First-principles data

formula, space group, system, functional, remark, result, expt.
Be1 Mn1 O4 Ti1, Imma, -, r2SCAN+U, -, band-edge d-orbital character (lesser of donor at the valence edge and acceptor at the conduction edge) 48 %, -
Li7CuO5(O2)3, Cm, -, DFT (PBE), -, volume 9.2 Å³/atom, -
Cl12 Cu4 La1, Im-3, -, DFT (r2SCAN), -, theoretical bandgap energy 0.00 eV, -
RbBeF3, P212121, -, DFT (PBE), -, ΔE_f -3.14 eV per atom, -
Ge1 Mn4 P3 Sr2, P4/mmm, -, DFT (r2SCAN), -, largest site-resolved magnetic moment 3.60 μ_B; energetic preference for ferromagnetism over the lowest-lying alternative ordering -370 meV per magnetic atom, -
Al2 Ba1 Li1 Si2, P-3m1, -, DFT (r2SCAN), -, volumetric mass density 3.30 g/cm3; cohesive energy (E_coh) 3.70 eV per atom; electronic density of states at the Fermi level N(E_F) 0.24 per eV per atom, -
Gd1 P4 Ru4 Sr1, P4/mmm, -, DFT (r2SCAN), -, ΔE_f -1.06 eV per atom, -
LuBrF2, Pmmn, -, HSE06+D3, -, theoretical bandgap energy 5.61 eV, -
Br5 Mn3, Pm, -, PBE+U, -, volumetric mass density 3.88 g/cm3, -
Au2 Ir1 Mn2, I4/mmm, -, DFT (r2SCAN), -, shear modulus 60 GPa; modulus of elasticity 159 GPa, -
Ba3 Te5 Ti1, P63/mcm, -, DFT (PBE), -, ΔE_f -1.37 eV per atom, -
Cu1 Ni4 O5, I4/m, -, r2SCAN+U, -, ΔE_f -1.05 eV per atom, -
H11 Na2 Ta3 W6, Imm2, -, DFT (r2SCAN), -, magnetization M 0.00 μB per atom, -
H1 I1 Na2 O1, C2/c, -, DFT (PBE), -, ΔE_f -1.29 eV per atom, -
H6 K2 Ru1, Fm-3m, -, DFT (r2SCAN), the magnetic order is undecided, largest site-resolved magnetic moment 1.05 μ_B; spontaneous magnetization 0.00 T; energetic preference for ferromagnetism over the lowest-lying alternative ordering 0.0 meV per magnetic atom, -
Mo2 O11 V2, P-1, -, r2SCAN+rVV10, -, phonon frequency with the largest IR intensity 170 cm-1; maximum IR mode intensity 7407 km/mol per formula unit; volume-normalised total infrared band strength 169.53 km/mol per Å³; strength of the most intense infrared absorption line normalised to the summed strength of all lines 22 %; highest zone-centre vibrational wavenumber excluding the longitudinal-optical (LO) shift 1011 cm-1, -
Ru2Sn3, P-4c2, -, hybrid DFT (HSE06), -, theoretical E_g^dir 0.13 eV, -
Nd1 Rb1 Te3 Zn1, Cmcm, -, DFT (PBE), 4f moments left out, magnetization M 0.00 μB per atom, -
As2 Mn3, P42/mcm, -, DFT (r2SCAN), -, theoretical bandgap energy 0.78 eV, -
ordered Zr0.5Ti0.5O2, P2/c, -, DFT (r2SCAN), -, ΔE_f -3.53 eV per atom, ZrTiO4 (Pbcn): formation enthalpy = -2024.1 kJ/mol (298 K)
UO2(OH)2·H2O, Pnc2, element: H, r2SCAN+rVV10, -, electric field gradient V_zz at the H site 3.62 10²¹ V/m²; η_Q(H) 0.08; ²H quadrupolar coupling constant C_Q 0.25 MHz; highest ²H NQR frequency 0.193 MHz, -
V3O4, Cmmm, -, r2SCAN+U, -, volume 10.5 Å³/atom, -
Gd4 Ni4 Si7, Cmcm, -, DFT (r2SCAN), the magnetic order is undecided, largest site-resolved magnetic moment 7.10 μ_B; spontaneous magnetization 0.00 T; spin polarization ratio at the Fermi energy (absolute value) 0.0 %; energetic preference for ferromagnetism over the lowest-lying alternative ordering -6 meV per magnetic atom, -
AcCmTl2Po4, I-4m2, -, DFT (r2SCAN), -, ΔE_f -0.99 eV per atom, -
H3 K1 V1, P63/mmc, -, DFT (r2SCAN), -, volume 14.6 Å³/atom, -
Eu1 O3 Y1, P3m1, -, DFT (r2SCAN), the magnetic order is undecided, magnetization M 1.20 μB per atom, -
Cl1 Lu1 O1, P4/nmm, no spin, HSE06+D3, -, theoretical bandgap energy 6.66 eV, -
Ga4 La1 Nb2, I4/mmm, no spin, DFT (r2SCAN), -, volumetric mass density 7.57 g/cm3; cohesive energy (E_coh) 4.50 eV per atom; electronic density of states at the Fermi level N(E_F) 0.57 per eV per atom, -
Ba1 O7 Sr2 Ti2, I4/mmm, no spin, DFT (r2SCAN), -, ΔE_f -3.37 eV per atom, -
AgAlTeSe, I212121, -, HSEsol, -, magnetization M 0.00 μB per atom, -
Cs3AgS2, R-3c, -, r2SCAN+rVV10, -, ΔE_f -1.06 eV per atom, -
ordered Ba0.5Sr0.5I2, Pmc21, -, HSEsol, -, theoretical E_g^dir 4.54 eV; theoretical E_g^SOC 4.28 eV; volumetric mass density 4.54 g/cm3; energy relative to competing phases 13 meV atom⁻¹, -